First-principles data

Calculations on the decomposition of the NO adsorbate to N and O adatoms on molybdenum (111) with harmonic transition-state theory on rev-vdW-DF2 (remark: this method missed its lab check on barriers) yield a lg(k_fwd/s⁻¹) at 200 °C of 12.0, a lg(k_fwd/s⁻¹) at 300 °C of 12.2, a lg(k_fwd/s⁻¹) at 400 °C of 12.3 and a log10(k_rev/s⁻¹) at 300 °C, per site at unit coverages of -11.8. Calculations on the reaction CCH2CH2CCCH2CHC* → CCH2CH2CCCHCHC* + H* on Ru(0001) with harmonic transition-state theory on RPBE//rev-vdW-DF2 yield a lg(k_fwd/s⁻¹) at 200 °C of 6.4, a lg(k_fwd/s⁻¹) at 300 °C of 7.6, a lg(k_fwd/s⁻¹) at 400 °C of 8.5 and a log10(k_rev/s⁻¹) at 300 °C, per site at unit coverages of 6.0. Calculations on breakdown of CCHCHCHC already adsorbed on rhodium (111) into CHCHCHC* and adsorbed C with harmonic transition-state theory on r²SCAN+rVV10//rev-vdW-DF2 (remark: the same calculation in rev-vdW-DF2 missed its lab check on barriers; the slab's lower magnetic state isn't used) yield a lg(k_fwd/s⁻¹) at 200 °C of -4.7, a lg(k_fwd/s⁻¹) at 300 °C of -1.7, a lg(k_fwd/s⁻¹) at 400 °C of 0.5 and a log10(k_rev/s⁻¹) at 300 °C, per site at unit coverages of 1.8. With harmonic transition-state theory on r²SCAN+rVV10//rev-vdW-DF2, we obtain for the reaction C2H4* → 2 CH2* on Si-terminated C49-TiSi2(021) (axes a < c < b) (remark: the same calculation in rev-vdW-DF2 missed its lab check on barriers) a lg(k_fwd/s⁻¹) at 200 °C of 4.6, a lg(k_fwd/s⁻¹) at 300 °C of 6.0, a lg(k_fwd/s⁻¹) at 400 °C of 7.1, a log10(k_rev/s⁻¹) at 300 °C, per site at unit coverages of 5.0 and a log10 of the reaction probability per incident gas molecule at 300 °C of 0.0. Calculations on the reaction Ir(MeCp)(chd)* → Ir(cyclo[C(CH2)CHCHCHCH])(chd)* + H* on Ir(111) precovered with 3.7 NH per nm² (1.61 nm² cell, chd: 1,3-cyclohexadiene) with harmonic transition-state theory on optB88-vdW//rev-vdW-DF2 (remark: the same calculation in rev-vdW-DF2 missed its lab check on clean surfaces' barriers; the search may have missed a lower arrangement of the layer; may be too fast, as any rise to the separated fragments isn't counted) yield a lg(k_fwd/s⁻¹) at 200 °C of 0.4, a lg(k_fwd/s⁻¹) at 300 °C of 2.5 and a lg(k_fwd/s⁻¹) at 400 °C of 4.1.